Computed values

Crystal & Case & Theory & Remark & Highest harmonic wavenumber of the defect's atoms, with the host held [cm-1] & Bader charge of that N [e] \\
\hline
substitutional N at the O site in amorphous InGaZnO4 & charge -1, as a nitride ion, with N bonded to Ga at 1.86 Å, Zn at 1.98 Å, In at 2.13 Å, In at 2.25 Å & DFT-r2SCAN & a learned potential made the glass & 707 & -1.56 \\